First-principles data

NaTl2CrCl6 (space group P-3m1), (10-10) surface, 11.9 Å film by HSE06 => E_vac − E_VBM 7.4 eV
trigonal AlGeTe3 (space group No. 162), ultrathin sheet, 2L by HISS => E_vac − E_VBM 5.9 eV
monoclinic Ge5Si (space group No. 4), (001) facet, H-terminated 11.8 Å slab by r2SCAN => E_vac − E_VBM 5.0 eV
CdI2-type HfSe2, ultrathin sheet, 2L by LDA => E_vac − E_VBM 5.7 eV
orthorhombic ordered Si0.5Ge0.25Sn0.25 (space group No. 42), (010) facet, H-terminated 19.4 Å slab by HSE06 => E_vac − E_VBM 4.5 eV
monoclinic Al5P2As2Sb (space group No. 8), (010) facet, 6.0-Å-thick slab by HSE12s => E_vac − E_VBM 5.8 eV
orthorhombic Bi2Sb2S3Se3 (space group No. 26), ultrathin sheet, 2L by PBEsol (remark: doubtful) => E_vac − E_VBM 5.3 eV
tetragonal Zn2OS (space group No. 122), (110) facet, 7.0-Å-thick slab by r2SCAN+rVV10 => E_vac − E_VBM 6.2 eV